Simulation summary

* an O vacancy holding one H in amorphous InGaZnO4, charge -1, with H bonded to In at 1.71 Å, In at 2.33 Å, and 2.25 Å from the nearest O: r²SCAN (remark: a learned potential made the glass; this method's wavenumbers just missed their lab check) highest harmonic wavenumber of H 1840 cm-1, Bader charge of H -0.37 e